Calculated properties

Within DFT-LDA, the rhombohedral N2TiZr (11-20) surface in R-3m, rhombohedral (9.3 Å thick film) is found to have a surface energy of 2.99 J/m2.
Within PET-OMAD-S (machine-learned potential), the orthorhombic CGe2Si2Sn (010) surface in Imm2, orthorhombic (7.8 Å thick film) is found to have a surface energy of 1.08 J/m2.
Within GGA-PBEsol, the monoclinic Cu2NiSn (010) surface in P21/m, monoclinic (8.6 Å thick film) is found to have a surface energy of 1.24 J/m2.
Within GGA-PBEsol, the tetragonal Ag2Sc (100) surface in I4/mmm, tetragonal (3.6 Å thick film) (remark: doubtful: it includes the strain energy of another functional's geometry) is found to have a surface energy of 1.54 J/m2.